DFT results

At the DFT-HSE06 level, Mg3RhGa2 (Immm) (-1% uniaxial strain along [100]) (remark: doubtful: it relaxed to a cell whose proportions differ from the given one's by over 8%) shows a wavenumber of the lowest-lying optical phonon at the Brillouin zone centre (negative if imaginary) of 74.38 1/cm.
According to DFT-r2SCAN, Ti3NbPd8 (C2/m) (remark: doubtful: this method may have relaxed the cell to another structure than the given one) has a formation energy of -0.6 eV per atom.
According to DFT-PBEsol, ZrTiPd2Cu2Al2 (P-4m2) has an elastic constant C33 of 181.5 GPa, an elastic constant C44 of 71.14 GPa, a Poisson's ratio (Voigt–Reuss–Hill average) of 0.376, a polycrystalline longitudinal sound velocity of 5.348 km/s, a transverse elastic wave velocity in the polycrystal of 2.384 km/s and a Debye temperature ΘD from the average sound velocity of 326.2 K.
According to PET-OMat-S (machine-learned potential), ZnHgTe2 (Pmn21) (at 1 GPa) has an average volume per atom of 32 Å³ per atom.
According to optB88-vdW, SnGe3S2Se6 (Pm) has a formation energy of -0.2 eV per atom.
At the DFT (LDA) level, stannite Cu2CdSiTe4 (I-42m) shows an average volume per atom of 27 Å³ per atom.
According to DFT-HSE06, Zr2AuAl3 (R-3m) has an electronic DOS in a window of about ±0.2 eV centered on the Fermi energy of 0.533 states/eV per atom, an isotropic shear modulus μ (Hill approximation) of 89.65 GPa, a Hill Young's modulus EH of 219.7 GPa, an elastic constant C11 of 253.8 GPa, an elastic constant C12 of 63.14 GPa and an elastic constant C13 of 74.45 GPa.
At the DFT-HSE06 level, ZrAg5Ga (P4/mmm) (on the lattice of ZrPd5Ga) shows a calculated Eg of 0.0 eV.
At the DFT-PBEsol level, NaScAg2Cl6 (R3) shows an elastic constant C13 of 27.53 GPa, an elastic constant C33 of 41.92 GPa, an elastic constant C44 of 9.01 GPa, a Poisson's ratio (Voigt–Reuss–Hill average) of 0.389, a polycrystalline longitudinal sound velocity of 3.562 km/s and a transverse elastic wave velocity in the polycrystal of 1.516 km/s.
At the DFT-HSE06 level, Ba2CaAl (P4mm) (on the lattice of Sr2CaAl) shows a calculated Eg of 0.0 eV.
According to DFT-r2SCAN, Te (P3121) has a lattice constant a of 4.603 angstrom, a c-axis length of 5.914 angstrom, a density of 5.859 g/cm^3, an average distance from each atom to its closest neighbor of 2.834 angstrom, a d_min(Te–first shell) of 2.834 angstrom and a longest Te bond length in the first coordination shell of 2.834 angstrom. As measured, Te (P3121) has a = 4.457, c = 5.927 Å (hexagonal) and a density of 6.25 g/cm³ (metallic, 293 K).
At the BEEF-vdW level, HfTi2SnC4 (P3m1) shows an average volume per atom of 15 Å³ per atom.
At the DFT-r2SCAN level, L21 NbRu2Al (+0.5% biaxial strain in the (001) plane) shows an electronic DOS in a window of about ±0.2 eV centered on the Fermi energy of 0.044 states/eV per atom, an E_strain of 1.098 meV per atom and a ⟨σ∥⟩ (tension positive) of 2.408 GPa.
According to DFT-HSE06, CdHg2ZnTe4 (P-4m2) (-2% biaxial strain in the (110) plane) has a calculated direct gap Eg,dir of 0.742 eV, an E_strain of 4.168 meV per atom and a ⟨σ∥⟩ (tension positive) of -1.007 GPa.
According to SevenNet-0 (machine-learned potential), A-type Y2O3 (P-3m1) has a wavenumber of the lowest-lying optical phonon at the Brillouin zone centre (negative if imaginary) of 124.4 1/cm.
According to DFT-r2SCAN, zinc-blende GaSb (F-43m) has an average volume per atom of 29 Å³ per atom.
At the PET-MAD-S 1.6 (machine-learned potential) level, TaNbGe (Fmmm) shows a formation energy of -0.4 eV per atom.
At the r²SCAN+rVV10 level, SnGe4O9 (C2) shows an average volume per atom of 13 Å³ per atom.
At the DFT-HSE06 level, HfTi3CN3 (Pm-3m) shows a calculated Eg of 0.0 eV.
According to DFT-HSE06, NiCu2Sn2 (P-6m2) has an average volume per atom of 16 Å³ per atom.
According to DFT (LDA), MgNiO2 (I41/amd) (remark: not the ground state) has a magnetization M of 0.2 μ_B/atom.
According to optB86b-vdW, AsTeS2 (P1) has a calculated direct gap Eg,dir of 0.580 eV.
According to PET-OMat-S (machine-learned potential), Ni8Sn (I4/mmm) has a wavenumber of the lowest-lying optical phonon at the Brillouin zone centre (negative if imaginary) of 132.3 1/cm.
At the PET-OMat-S (machine-learned potential) level, Rb2K2CdBi2 (R-3m) (remark: without LO-TO splitting) shows a highest phonon wavenumber at q = 0 (without LO–TO splitting) of 178 1/cm.